Formula	Symmetry	Case	Theory	Remark	Result
Cd4As5P3	P1	-	SevenNet-l3i5 (machine-learned potential)	-	shear modulus (Hill average) 13.25 GPa; Young's modulus (Hill average) 36.24 GPa; highest zone-centre vibration of the computed cell 322.8 cm⁻¹; energy of mixing from CdP2 and CdAs2 in the Pna21 structure 20.72 meV/atom; Poisson's ratio (Hill average) 0.367; longitudinal speed of sound in a polycrystal 3.683 km/s
AuAg3La4Si4	Imm2	-	PET-OMAD-S (machine-learned potential)	-	volume 22 Å³ per atom
Nb5GaSn2	C2/c	neutral Sn vacancy, 32-atom cell, from the pure elements	PET-OMat-S (machine-learned potential)	-	formation energy 3.1 eV
(110)-oriented PdCoTi2 surface	P4/mmm	9.9 Å thick layer	PBEsol	-	work function 4.1 eV
AuIrTi4	P4/mmm	copper dopant on an iridium site, sublattice concentration 1/4	AM05	-	density of states within about 0.4 eV of the Fermi level 0.661 states/eV per atom
(010)-oriented HgCu2SiSeTe3 surface	Cm	8.5 Å thick layer	r2SCAN+SOC	doubtful: the cells may differ in a second way, such as a distortion that only some of them made, so their differences needn't come from the stated change	ionization potential 5.4 eV
Ag4CuIn3	P3m1	neutral In vacancy (site 2 of 3), 32-atom cell	r2SCAN	-	mean outward shift of the defect site's first shell of neighbours -0.001 Å
VNbSb4	Cm	tantalum dopant on a niobium site, sublattice concentration 1/6	r2SCAN+SOC	doubtful: it includes the strain energy of another functional's geometry	substitution energy 0.4 eV
(010)-oriented Ni2TiNa2S4 surface	C2/m	5.2 Å thick layer	r2SCAN	doubtful: so small a gap may close between the k-points	computed band gap 0.1 eV
GaIn2N3	Cc	neutral nitrogen vacancy defect (site 2 of 3), vs. pure elements, 36 atoms/cell	HSE06	doubtful: it includes the strain energy of another functional's geometry	formation energy 2.2 eV
CuIrTi4	-	(110)-oriented film, thickness ≈ 8 Å	BEEF-vdW	-	work function 4.2 eV
CdPb2O2I2	-	atomically thin sheet	r2SCAN	-	ionization potential 5.9 eV